| crystal | symmetry | functional | Hill shear modulus [GPa] | VRH Young's modulus [GPa] | elastic stiffness constant C11 [GPa] | elastic stiffness constant C12 [GPa] | elastic stiffness constant C13 [GPa] | elastic stiffness constant C33 [GPa] |
|---|---|---|---|---|---|---|---|---|
| BiZr2As | R-3m | PET-MAD-S 1.6 (machine-learned potential) | 43.45 | 112.9 | 147.4 | 55.24 | 74.18 | 140.2 |